Calculated properties

r²SCAN+rVV10 run on tetragonal La2AlSe5 in P4/mmm, no. 123 finished: density = 5.82 g/cm³, energy above competing phases = 205 meV/atom, cohesive energy = 4.84 eV/atom, states at Fermi level = 0.19 per eV per atom